DFT results

Within LAK, Mg2ScNbO6 [Fm-3m] (remark: doubtful) is found to have a hole conductivity effective mass (directional harmonic mean) of 1.589 m₀.
Within DFT-PBEsol, ordered In$_{0.6}$Al$_{0.3}$Ga$_{0.1}$P [Pm] is found to have a hole conductivity effective mass (directional harmonic mean) of 0.213 m₀.